Calculated properties

r2SCAN predicts that Ba2Au3In4Sn (No. 115) has a mean atoms-in-molecules (AIM) basin volume for Ba of 27.9 Å3, a mean atoms-in-molecules (AIM) basin volume for Au of 30.2 Å3, a mean atoms-in-molecules (AIM) basin volume for In of 23.8 Å3 and a mean atoms-in-molecules (AIM) basin volume for Sn of 29.1 Å3. r2SCAN gives Sc5Pd2Al4 (No. 55) a mean atoms-in-molecules (AIM) basin volume for Sc of 11.9 Å3, a mean atoms-in-molecules (AIM) basin volume for Pd of 25.8 Å3 and a mean atoms-in-molecules (AIM) basin volume for Al of 24.0 Å3. r²SCAN+rVV10 gives Rb2LiBaBr5 (No. 36) a mean atoms-in-molecules (AIM) basin volume for Rb of 28.4 Å3, a mean atoms-in-molecules (AIM) basin volume for Li of 4.0 Å3, a mean atoms-in-molecules (AIM) basin volume for Ba of 28.5 Å3 and a mean atoms-in-molecules (AIM) basin volume for Br of 44.6 Å3. r2SCAN gives Ba2CuZn4Ga3 (P-4m2) a mean atoms-in-molecules (AIM) basin volume for Ba of 26.1 Å3, a mean atoms-in-molecules (AIM) basin volume for Cu of 18.6 Å3, a mean atoms-in-molecules (AIM) basin volume for Zn of 19.3 Å3 and a mean atoms-in-molecules (AIM) basin volume for Ga of 22.4 Å3. r2SCAN gives Ti3Au2In3 (No. 189) a mean atoms-in-molecules (AIM) basin volume for Ti of 11.8 Å3, a mean atoms-in-molecules (AIM) basin volume for Au of 24.0 Å3 and a mean atoms-in-molecules (AIM) basin volume for In of 22.8 Å3. r²SCAN+rVV10 gives Rb3KAu2As2 (No. 6) a mean atoms-in-molecules (AIM) basin volume for Rb of 28.5 Å3, a mean atoms-in-molecules (AIM) basin volume for K of 23.2 Å3, a mean atoms-in-molecules (AIM) basin volume for Au of 32.6 Å3 and a mean atoms-in-molecules (AIM) basin volume for As of 37.1 Å3. r2SCAN predicts that Ba2Ga2Al (No. 12) has a mean atoms-in-molecules (AIM) basin volume for Ba of 30.5 Å3, a mean atoms-in-molecules (AIM) basin volume for Ga of 32.6 Å3 and a mean atoms-in-molecules (AIM) basin volume for Al of 22.6 Å3. r2SCAN gives Ba2In2O5 (No. 25) a mean atoms-in-molecules (AIM) basin volume for Ba of 23.3 Å3, a mean atoms-in-molecules (AIM) basin volume for In of 14.4 Å3 and a mean atoms-in-molecules (AIM) basin volume for O of 15.2 Å3. r2SCAN gives Pt3AlB (No. 167) a mean atoms-in-molecules (AIM) basin volume for Pt of 18.9 Å3, a mean atoms-in-molecules (AIM) basin volume for Al of 5.0 Å3 and a mean atoms-in-molecules (AIM) basin volume for B of 6.4 Å3. r2SCAN predicts that Pd5AuIn2 (No. 55) has a mean atoms-in-molecules (AIM) basin volume for Pd of 16.5 Å3, a mean atoms-in-molecules (AIM) basin volume for Au of 18.6 Å3 and a mean atoms-in-molecules (AIM) basin volume for In of 14.7 Å3. r²SCAN+rVV10 gives C4H20I8N2O4Sb2 (No. 14) a mean atoms-in-molecules (AIM) basin volume for N of 10.5 Å3, a mean atoms-in-molecules (AIM) basin volume for H of 4.1 Å3, a mean atoms-in-molecules (AIM) basin volume for Sb of 23.2 Å3, a mean atoms-in-molecules (AIM) basin volume for C of 8.2 Å3, a mean atoms-in-molecules (AIM) basin volume for O of 20.1 Å3 and a mean atoms-in-molecules (AIM) basin volume for I of 48.1 Å3. r2SCAN gives V12FeGa3 (No. 47) a mean atoms-in-molecules (AIM) basin volume for V of 12.0 Å3, a mean atoms-in-molecules (AIM) basin volume for Fe of 16.1 Å3 and a mean atoms-in-molecules (AIM) basin volume for Ga of 17.0 Å3.